r²SCAN+rVV10 gives NaSr2Sn3 in #63 a difference between the highest and the lowest plasma frequency of 2.78 eV.
r²SCAN predicts that PbTaSe2 in #187 has a share of sunlight that a flat surface absorbs of 53 %, a plasmonic quality −ε1/ε2 at 633 nm of 0.00 and a reflectance at 633 nm of 37 %.